DFT results

r2SCAN+U predicts that monoclinic Li2Ni3O2F4 [No. 12] has a highest magnetic moment on any atom of 1.73 μ_B, a magnetisation μ_0M of 0.00 T and a min(E_non-FM) − E_FM of -57 meV per magnetic atom.

r2SCAN+rVV10 gives the (110) surface of GeF2 [P212121] a γ_surf of 0.28 J/m^2.

r²SCAN predicts that ThScSi3Cl [Cmcm] has a density of 5.45 g cm⁻³, a cohesive energy of 5.11 eV/atom and a density of states at the Fermi level of 0.33 per eV per atom.

r²SCAN gives a neutral vacancy on the oxygen sublattice (VO) in orthorhombic thallium ruthenium oxide Tl12Ru12O41 [No. 44] a net moment change per monovacancy (ΔM_vac) of -0.17 μ_B.

G₀W₀@r2SCAN (with r2SCAN's spin-orbit coupling added) gives monoclinic RbKPbSnBr2Cl4 [No. 11] a theoretical minimum direct band gap (G0W0+SOC) of 4.55 eV and a theoretical G0W0+SOC direct–fundamental gap difference of 0.20 eV.

HSE gives monoclinic Be2GaGe2N5 [No. 4] a theoretical direct band gap of 4.46 eV and a theoretical band-gap energy (incl. SOC) of 4.46 eV.

GGA-PBEsol predicts that tetragonal intermetallic HfTaMoTl [No. 139] has a density of 13.46 g cm⁻³, an energy relative to competing phases of 86 meV/atom and a density of states at the Fermi level of 0.86 per eV per atom.

the study of a defect (r2SCAN, against HSE06's band edges) gives an oxygen self-interstitial (O_i) in orthorhombic CaHf2GeO7 [No. 63] an E_f(defect) at E_F = (E_V + E_C)/2 for the most favorable chemical potentials of 2.71 eV and an interstitial E_f at E_F = E_g/2 (elemental chemical potential) of 1.61 eV.

r²SCAN predicts that PdAsO4 [P2/m] has a shear modulus G of 83 GPa and a modulus of elasticity in tension of 214 GPa.

GGA-PBEsol gives tetragonal hafnium antimonide Hf2Sb [No. 139] a density of 12.40 g cm⁻³, an energy relative to competing phases of 18 meV/atom and a density of states at the Fermi level of 0.64 per eV per atom.

r²SCAN gives the (201) surface of Mg5SnV12O36 [C2/m] (remark: may be polar) a γ_surf of 0.73 J/m^2.

r²SCAN gives tetragonal intermetallic CaYPt2 [No. 123] an atomic volume of 21.1 A^3/atom.

r2SCAN+rVV10 predicts that monoclinic ordered AgAlTe0.5S1.5 [No. 5] has a total magnetic moment per atom of 0.00 μ_B/atom.

r²SCAN gives triclinic cobalt pyrovanadate (Co2V2O7) [No. 2] a formation energy from the elements of -2.05 eV/atom.

r2SCAN+rVV10 gives tetragonal CdIn2GeN4 [No. 121] a density of 6.88 g cm⁻³, an energy relative to competing phases of 12 meV/atom and a cohesive energy of 3.88 eV/atom.

r²SCAN predicts that the (201) surface of PdSn2 [Cmce] has a γ_surf of 0.64 J/m^2.

GGA-PBEsol predicts that the (110) facet of tetragonal cobalt niobium oxide CoNb2O3 [No. 123] has a vacuum work function of 3.01 eV.

r²SCAN predicts that tetragonal barium iridium oxide Ba11Ir4O24 [No. 88] has an atomic volume of 16.1 A^3/atom.

r²SCAN predicts that monoclinic cesium aluminum titanium fluoride CsAl2Ti2F15 [No. 5] has a formation energy from the elements of -3.71 eV/atom.

r2SCAN+rVV10 gives monoclinic CaLu2ZrSeS5 [No. 8] a formation energy from the elements of -2.17 eV/atom.

r²SCAN predicts that the (01-15) surface of Ti3Te2O12 [R-3] has a γ_surf of 0.92 J/m^2.

DD-RSH-CAM with spin-orbit coupling gives cubic Ag3SO4 [No. 225] an offset of the lowest direct gap above the band gap calculated with DD-RSH-CAM of 0.01 eV.

optB86b-vdW predicts that orthorhombic cesium magnesium beryllium arsenide Cs2MgBeAs2 [No. 72] has a total magnetic moment per atom of 0.00 μ_B/atom.

r²SCAN predicts that cubic strontium aluminum oxide Sr4Al6O13 [No. 217] has an atomic volume of 16.2 A^3/atom.